Ba2BiVO6 (space group I4/m) was studied in DFT (PBEsol), where its volume equals 14.6 Å³ per atom.
Within DFT (PBEsol), BeZnSe2 (space group P3m1) is found to have a volume of 19.6 Å³ per atom.
Within DFT (PBE), YScInN3 (space group P3m1) is found to have a volume of 13.1 Å³ per atom.
WRuIr2O8 (space group Pmmm) (-1.5% biaxial strain in the (001) plane) was studied in SevenNet-l3i5 (machine-learned potential), where its volume equals 11.0 Å³ per atom.
Within PET-MAD-S 1.6 (machine-learned potential), In3GaTe2Se2 (space group C2) (+0.75% biaxial strain in the (010) plane) is found to have a volume of 30.8 Å³ per atom.
Within DFT (r2SCAN), In2PAs (space group P3m1) is found to have a volume of 27.0 Å³ per atom.
Zr3TiO6Te2 (space group Pm) was studied in DFT (r2SCAN), where its volume equals 16.9 Å³ per atom.
AgBaF3 (space group Pm-3m) was studied in DFT (PBE), where its volume equals 19.1 Å³ per atom.